Simulation summary

1. Pt4GaSi (space group P4/mmm), neutral Si vacancy, 24-atom cell, from the pure elements: hybrid DFT (HSE06) (remark: doubtful: it includes the strain energy of another functional's geometry) defect formation energy 3.97 eV